DFT results

## Er2Mg2Ru [I4/mmm, tetragonal]
r2SCAN results
bulk modulus: 58 GPa

## ScSe5 [Cmcm, orthorhombic]
r2SCAN+D4 results
bulk modulus: 27 GPa

## V4CrOs [P3m1]
r2SCAN results
bulk modulus: 220 GPa

## Al3Ti4 [P6/mmm, hexagonal]
r2SCAN results
bulk modulus: 124 GPa